Ta migration in bulk Ru by RPBE (remark: the same calculation in r2SCAN missed its lab check) => energy of substitutional Ta above the most favourable Ta configuration there 0.00 eV, relative energy of the substitutional Ta–vacancy pair on Ru sites, referenced to the most stable Ta state there 2.57 eV